crystal; case; method; remark; reaction enthalpy at 298 K [kJ/mol]
gas-phase reaction Si(OCH3)3(CH2CH2CH3) + SiF(OSiH3)3 → SiF(OCH3)2(CH2CH2CH3) + Si(OCH3)(OSiH3)3; "second reactant: a molecular model of a fluoride; surface modeled: silica"; PW6B95-D3(BJ)//ωB97X-D3(BJ); not checked against measurements; -7.4
gas-phase oxidative addition Rh(C2H4)Cp + H2 → RhH2(C2H4)Cp; -; PW6B95-D3(BJ)//ωB97X-D3(BJ); the same calculation in ωB97M-V missed its lab check on transition metals' reaction enthalpies; -99.5